Computed values

Calculations on O_i in a melt-quenched a-InGaZnO4 model, dT/dt = -270 K/ps during the quench (at a site where it rests at charge 0 as a peroxide ion, with O bonded to Ga at 1.84 Å, Zn at 2.01 Å, and O bonded to In at 2.13 Å) with HISS (remark: a learned potential made the glass; not checked against measurements, and a related check on crystals missed; a single hole may be bound too weakly; one site in one model; a lower form of another sort isn't counted) yield an effective electron correlation energy (U) of -0.69 eV.
With r2SCAN, we obtain for the (111) surface of AlP [F-43m] (19.0 Å slab, relaxed in the 1×1 cell, cut between atomic planes 2.37 Å apart, with Al outermost on one side and P on the other, on the side cut with Al outermost, for the P atom 0.69 Å below the outermost atom) (remark: may depend on the slab's thickness) an outward displacement from the ideal bulk position of 0.02 Å, a lateral displacement relative to the bulk-terminated position of 0.00 Å, a net Bader charge of -2.17 e, a shortest phosphorus-aluminum distance of 2.339 Å and a magnetic moment on the atom of 0.00 μB.
With rev-vdW-DF2, we obtain for the In adatom on single-layer 1T-SnS2 (remark: the same calculation in r2SCAN+rVV10 missed its lab check on barriers) a hopping diffusion barrier E_hop along the lowest-barrier direction of 0.120 eV.
Calculations on Ga_In–N_O in bixbyite In2O3 [Ia-3, cubic] (charge 0, spin 1/2, on the In site with 6 O at a mean 2.19 Å, about C1 symmetry, nucleus: In with 5 O at 2.17 to 2.21 Å and 1 N at 2.25 Å, 2.25 Å from the atom with the most spin) with r²SCAN on HSE06 geometries (remark: the isotropic part lacks core polarization) yield an indium-115 isotropic HFC constant of -155 MHz and a ¹¹⁵In dipolar hyperfine coupling T (A∥ = A_iso + 2T) of 2.25 MHz.
Calculations on an O vacancy near the interface of SiO2 on a Si0.75Ge0.25(001) layer strained to the Si lattice (5.7 Å into the amorphous SiO2 from interface 1, total charge 0, reaction: Si-Si + HCl → Si-Cl + H-Si) with r²SCAN+rVV10 (remark: one path at one site in one model; an end point may not be fully relaxed; may include a change elsewhere in the stack; more than one step, with one saddle converged; not checked against measurements) yield an energy of the transition state with respect to the neutral site plus free HCl of 1.10 eV.
Calculations on CF4 on Cl-terminated Si(111), all top-layer Si dangling bonds capped by Cl (molecularly adsorbed at 0.87 per nm²) with r²SCAN+rVV10 yield a net atoms-in-molecules (Bader) charge on the adsorbate of -0.01 e and a shift in the local vacuum level above the surface upon adsorption of -0.01 eV.
With r²SCAN ΔSCF on r²SCAN+rVV10 geometries, we obtain for an N atom (bonded to 2 C and Hf, and to Ti of the surface; one of 3 alike) of intact adsorbed Hf(NEtMe)4 on bare TiN(100) (coverage 0.56 per nm²) (remark: its lab check passed, but had no case like this) an initial-state contribution to the N 1s core-level shift relative to the substrate peak of 0.79 eV.
Calculations on the ligand transfer F* + HfCl4 → Cl* + HfFCl3, which hands Cl to a top Zn atom (originally bonded to 4 F and 1 O) on F-terminated wurtzite ZnO(10-10) with 11.9 F/nm² (1.34 nm² slab cell) with RPBE//r²SCAN+rVV10 (remark: not checked against measurements; the surface is metastable, as it has a lower form) yield an energy of the most stable bound state found, relative to the separated reactants of -0.93 eV and a ΔE (most strongly bound state found → separated products) of 0.27 eV.
Calculations on a Ga atom (bonded to 4 O; 2.55 Å from the defect) at an O vacancy (charge +2; the missing O was bonded to 2 Ga and 1 Zn; nearest metals Ga at 1.8 Å, Zn at 2.5 Å, Ga at 2.6 Å, Ga at 2.7 Å and Ga at 3.4 Å) in amorphous oxide of Ga and Zn in the atomic ratio 1:1 with r2SCAN (remark: such values missed their lab check; a learned potential made the glass; includes a lasting rearrangement of the glass) yield a ⁷¹Ga quadrupole coupling C_Q (eQV_zz/h) of 20.8 MHz and a ηQ of 0.37.
Calculations on the Pd_Ti defect in tetragonal SrTiO3 [I4/mcm, tetragonal] (net magnetization 1 μB (q = -1), 2 μB (q = -2)) with HISS (remark: depends on the cell's size; may include a distortion of the host itself; this method missed its lab check) yield a double acceptor level (1-/2-) above Ev of 2.55 eV and a double acceptor level (1-/2-) below Ec of 1.51 eV.
Calculations on C at the (210)[001] Σ5 STGB of bcc W (areal solute density 1.11 atoms/nm²) with PBEsol (remark: the same calculation in r2SCAN missed its lab check) yield a most negative segregation energy among the sites, from the most stable site in bulk W (negative = attractive) of -2.76 eV.
With r2SCAN, we obtain for an O atom (bonded to 3 In; 3.19 Å from the defect) at interstitial H (charge +1; as a hydroxyl; nearest metals Ga at 2.5 Å, In at 2.6 Å, Ga at 2.6 Å, In at 2.7 Å and In at 2.8 Å) in amorphous In-Ga-Zn oxide (In:Ga:Zn = 3:2:1) (remark: not checked against measurements; a learned potential made the glass; without the cell's charged background, about 0.2 eV higher per unit of positive charge; with the core hole its sign may differ) an O 1s XPS binding energy shift (initial-state approximation) referenced to the mean of all O sites in the defect-free film of -0.94 eV and a defect-induced initial-state shift in the O 1s binding energy of the same atom of 0.22 eV.
With optB88-vdW//rev-vdW-DF2, we obtain for the reaction Cu(hfac)(vtms)(g) + 5/2 H2(g) + 4 O2(g) → Cu(s) + vtms(g) + 5 CO2(g) + 6 HF(g) (hfac: hexafluoroacetylacetonate, vtms: vinyltrimethylsilane, SiC5H12) (remark: this method missed its lab check, putting depositions too far uphill) a reaction energy from total electronic energies of -19.19 eV, a Gibbs free energy change at 200 °C for gaseous reactants and products each at 1 bar of -22.30 eV, a Gibbs free energy change at 300 °C for gaseous reactants and products each at 1 bar of -22.99 eV and a Gibbs free energy change at 400 °C for gaseous reactants and products each at 1 bar of -23.69 eV.
Calculations on an O vacancy near the SiO2/4H-SiC(1-100) interface (2.0 Å from interface 1 in a-SiO2, coordinated by 2 Si) with HSE06 (remark: one site in one model; one charge is only metastable; a nearby site is lower; a lower state of another sort isn't counted; this method missed its lab check; includes rebonding) yield a ΔQ (+2/0) of 10.2 amu^½ Å.
With ωB97M-V//ωB97X-D3(BJ), we obtain for the gas-phase abstraction Ni(tmeda)Cl2 + Cl → Ni(CH3N(CH3)CH2CHN(CH3)CH3)Cl2 + HCl (tmeda: tetramethylethylenediamine) (remark: this method missed its lab check on activation energies; spin-contaminated; part of the path wasn't followed, so the barrier may be higher) a ΔH‡(298 K) relative to separated reactants on the doublet surface of -31.6 kJ/mol.
Calculations on Co(CO)3(NO) on clean monoclinic HfO2(-111) (molecularly adsorbed at 0.76 per nm²) with rev-vdW-DF2//r²SCAN+rVV10 (remark: not checked against measurements) yield an E_ads (negative for stable adsorption) of -1.01 eV.